* H–Si(100)(2×1) with one Si–H bond per dimer atom, band of the symmetric C-H stretch of CH2 bonded to two C (one mode per cell) at the reacting site after the step Si-H* + Ru(EtCp)(dmpd) → Si-Ru(EtCp)* + Hdmpd (dmpd = 2,4-dimethylpentadienyl), 1.2 nm² per periodic cell: PBEsol (remark: not checked against measurements; the product may have lower forms) infrared intensity (per cell, field normal to the surface) 10 km/mol
* a-InGaZnO4 (6.9 OH/nm²), band of the Zr-Cl stretch of Cl bonded to Zr (one mode per cell) at the reacting site before the step O-ZrCl3* + H2O → O-ZrCl2(OH)* + HCl (earlier: ZrCl4 binds at O-H and loses Cl as HCl), 1.2 nm² per periodic cell: PBEsol (remark: not checked against measurements; one small patch, and a learned potential made the glass; other bonds also changed, which the equation doesn't show) infrared intensity (per cell, field normal to the surface) 48 km/mol
* β-Si3N4(0001) with 6.0 NH2 and 6.0 NH per nm², band of the C-C stretch of CH bonded to two C and Ru (mixed with the bend of CH bonded to two C and Ru; 2 modes per cell) at the reacting site after the step N-H* + Ru(EtCp)(dmpd) → N-Ru(EtCp)* + Hdmpd (dmpd = 2,4-dimethylpentadienyl), 1.5 nm² cell: PBEsol (remark: not checked against measurements; the product may have lower forms; rough, from few k-points) infrared intensity (per cell, summed over both in-plane directions) 4.0 km/mol
* AlN(10-10) surface with each top-layer Al capped by one NH2 and each top-layer N by one H, band of the antisymmetric Al-N stretch of NH bonded to three Al (one mode per cell) at the reacting site after the step N-H* + Hf(NEtMe)4 → N-Hf(NEtMe)3* + HNEtMe, 0.9 nm² per periodic cell: r2SCAN+rVV10 (remark: not checked against measurements; noisy force constants; the product may have lower forms) infrared intensity (per cell, field normal to the surface) 4.9 km/mol
* a-SiO2 (4.1 OH/nm²), band of the O-H stretch of hydrogen-bonded OH bonded to Si (the lower in wavenumber of 2 such; one mode per cell) at the reacting site before the step O-H* + SiMe3(NC4H8) → O-SiMe2(NC4H8)* + CH4, 1.5 nm² per periodic cell: PBEsol (remark: not checked against measurements; one small patch, and a learned potential made the glass; rough, from few k-points) infrared intensity (per cell, summed over both in-plane directions) 2600 km/mol
* Al2O3(0001) (α phase, bare surface), band of the torsion of CH3 bonded to Si (the lower in wavenumber of 2 such; one mode per cell) at the reacting site after the step SiMe3Cl → SiMe3* + Cl*, 1.4 nm² per periodic cell: rev-vdW-DF2 (remark: not checked against measurements; other bonds also changed, which the equation doesn't show; the product may have lower forms) infrared intensity (per cell, field normal to the surface) 0.9 km/mol
* zinc-blende ZnS(110), with one H2S for each top Zn, a third of them split into SH and H, band of the less bonded S-H stretch of hydrogen-bonded SH2 bonded to Zn (2 modes per cell) at the reacting site before the step S-H* + MoO2Cl2 → S-MoO2Cl* + HCl, 1.2 nm² cell: r2SCAN+rVV10 (remark: not checked against measurements) infrared intensity (per cell, field normal to the surface) 0.2 km/mol
* hydroxylated m-HfO2(-111) with 2.3 terminal and 2.3 bridging OH groups per nm², band of the bend of OH bonded to two Hf (the 4th highest in wavenumber of 5 such; one mode per cell) at the reacting site before the step O-H* + RuCp2 → O-Ru(C5H5)* + CpH, 1.3 nm² per periodic cell: PBEsol (remark: not checked against measurements) infrared intensity (per cell, field normal to the surface) 65 km/mol
* bare Ru(0001), band of the rock of CH3 bonded to C (the 3rd highest in wavenumber of 4 such; 2 modes per cell) at the reacting site after the step ZnEt2 → ZnEt* + Et*, 1.0 nm² cell: PBEsol (remark: not checked against measurements; the product may have lower forms) infrared intensity (per cell, field normal to the surface) 0.0 km/mol
* bare Mo(110), band of the symmetric N-C stretch of CH3 bonded to N (one mode per cell) at the reacting site before the step NMe2* → NMe* + CH3* (earlier: NMe2 is adsorbed alone), 1.1 nm² cell: PBEsol (remark: not checked against measurements) infrared intensity (per cell, field normal to the surface) 6.5 km/mol